Simulation summary

A neutral Al monovacancy (3-fold site) in Ba5Al5Si [P-6m2] (44-atom cell, μi = μi(pure element)) was studied in HSE06 (remark: doubtful: it includes the strain energy of another functional's geometry), where its formation energy equals 1.24 eV. A neutral F monovacancy (site 2 of 3) in CsSc2F7 [Cmmm] (30-atom cell, μi = μi(pure element)) was studied in r²SCAN+D3(BJ) (remark: doubtful: it includes the strain energy of another functional's geometry), where its formation energy equals 6.95 eV. Within PET-OMat-S (machine-learned potential), a neutral Ti monovacancy in TiRhAl5 [P4/mmm] (28-atom cell, μi = μi(pure element)) is found to have a formation energy of 1.25 eV. Within r²SCAN+D3(BJ)-ATM, a neutral Ca vacancy in CaAg2Zn2 [I4/mmm] (25-atom cell, from the pure elements) is found to have a formation energy of 3.00 eV. A neutral Nb-on-Ti antisite (site 3 of 3) in Ti3NbAl2C2 [P3m1] (32-atom cell, from the pure elements) was studied in PBEsol, where its formation energy equals 0.11 eV. Within PET-OMat-S (machine-learned potential), a neutral Zn-on-Pd antisite defect (13-fold site) in Pd5AgZn4 [P4/mmm] (40-atom cell, μi = μi(pure element)) is found to have a formation energy of 0.42 eV. A neutral Sb-on-As antisite defect (site 3 of 3) in In4Ga2As3Sb3 [Pm] (24-atom cell, μi = μi(pure element)) was studied in GAM (remark: doubtful: it includes the strain energy of another functional's geometry), where its formation energy equals 0.41 eV. A neutral Hg monovacancy in HgZnTe2 [Pna2_1] (32-atom cell, μi = μi(pure element)) was studied in r²SCAN+rVV10 (remark: doubtful: it includes the strain energy of another functional's geometry), where its formation energy equals 1.87 eV. Within HSE06, a neutral vanadium monovacancy (site 1 of 3) in V3RuRh4 [Amm2] (32-atom cell, μi = μi(pure element)) (remark: doubtful: it includes the strain energy of another functional's geometry) is found to have a formation energy of 0.37 eV. Within r²SCAN, a neutral Mg vacancy (next to 12 Co and 4 Mg) in Mg3NbCo8 [P3m1] (36-atom cell, from the pure elements) is found to have a formation energy of 2.20 eV. Within r²SCAN, a neutral Na monovacancy in CsNa2As [Pmmn] (32-atom cell, μi = μi(pure element)) is found to have a formation energy of 1.15 eV. A neutral Sc monovacancy in BaScP [P4/nmm] (24-atom cell, μi = μi(pure element)) was studied in LDA (remark: doubtful: it includes the strain energy of another functional's geometry), where its formation energy equals 1.51 eV. Within r²SCAN+D3(BJ), a neutral vanadium-on-Hf antisite defect in HfZrVS6 [R3] (36-atom cell, μi = μi(pure element)) is found to have a formation energy of 2.46 eV. A neutral Co monovacancy (site 2 of 4) in Co7Ge4 [P-6m2] (33-atom cell, Co-rich growth conditions) was studied in PET-OMat-S (machine-learned potential), where its formation energy equals 0.71 eV. A neutral Sr monovacancy in SrAuZn2Sn [I4mm] (25-atom cell, μi = μi(pure element)) was studied in PBEsol, where its formation energy equals 3.35 eV. Within HSE06, neutral interstitial Ni in NiSn2 [Fm-3m] (24-atom cell, Ni-rich growth conditions) (remark: doubtful: it includes the strain energy of another functional's geometry) is found to have a formation energy of 0.90 eV. Within r²SCAN, a neutral Au-on-Ag antisite (10-fold site) in Au8Ag3Ga2 [Cmmm] (26-atom cell, from the pure elements) is found to have a formation energy of 0.11 eV. A neutral Mg-on-Al antisite defect in Mg2IrAl3 [R-3m] (24-atom cell, μi = μi(pure element)) was studied in PET-MAD-S 1.6 (machine-learned potential), where its formation energy equals 0.66 eV. Within PET-OMat-S (machine-learned potential), neutral interstitial Sb in scandium monoantimonide [P6_3/mmc] (32-atom cell, Sb-rich growth conditions) is found to have a formation energy of 2.22 eV. Within HSE06, a neutral Sr monovacancy in SrTiPd6 [P4/mmm] (32-atom cell, μi = μi(pure element)) (remark: doubtful: it includes the strain energy of another functional's geometry) is found to have a formation energy of 3.33 eV. Within r²SCAN, a neutral Ni monovacancy (site 1 of 3) in VNi7 [P-6m2] (24-atom cell, Ni-rich growth conditions) (remark: doubtful: the cells may be in different spin or electronic states, so their differences needn't come from the stated change) is found to have a formation energy of 1.30 eV. Within r²SCAN, a neutral In-on-La antisite defect (8-fold site) in La3YIn4 [P4/mmm] (32-atom cell, μi = μi(pure element)) is found to have a formation energy of 1.05 eV. Within PET-OMat-S (machine-learned potential), a neutral Te vacancy (site 4 of 6) in CsSiTe3 [Cc] (40-atom cell, from the pure elements) is found to have a formation energy of 1.20 eV. Within r²SCAN, neutral C at an interstitial site in In3Te [R-3m] (28-atom cell, μi = μi(pure element)) is found to have a formation energy of 2.75 eV. Within HSE06, a neutral Zn monovacancy (5-fold site) in La2Pt4Zn3Al [P-4m2] (30-atom cell, μi = μi(pure element)) (remark: doubtful: it includes the strain energy of another functional's geometry) is found to have a formation energy of 1.13 eV. Within PBEsol, a neutral Hf monovacancy in Hf2Mo4CN5 [C2] (36-atom cell, μi = μi(pure element)) is found to have a formation energy of 4.25 eV. Within MS-PBEl, a neutral Ta monovacancy (site 3 of 3) in Ta3Mo [P-1] (32-atom cell, Ta-rich growth conditions) (remark: doubtful: it includes the strain energy of another functional's geometry) is found to have a formation energy of 3.54 eV. A neutral Cu-on-Au antisite defect (next to 2 Au and 10 Cu) in Au3Cu7 [P-1] (30-atom cell, Cu-rich growth conditions) was studied in r²SCAN+SOC (remark: doubtful: it includes the strain energy of another functional's geometry), where its formation energy equals 0.11 eV. A neutral Sn monovacancy in Ba5Ag2Sn [Fmmm] (32-atom cell, μi = μi(pure element)) was studied in PBEsol, where its formation energy equals 2.06 eV. Within PBEsol+D3(BJ), a neutral In-on-Ga antisite defect (site 2 of 2) in In2Ga3AlAs6 [Pmm2] (48-atom cell, μi = μi(pure element)) (remark: doubtful: it includes the strain energy of another functional's geometry) is found to have a formation energy of 0.24 eV. A neutral La monovacancy in La2Au3GaAl4 [P-4m2] (30-atom cell, μi = μi(pure element)) was studied in r²SCAN, where its formation energy equals 4.36 eV. A neutral Mo monovacancy in Hf2Mo3Si [P6_3/mmc] (36-atom cell, μi = μi(pure element)) was studied in r²SCAN, where its formation energy equals 2.85 eV.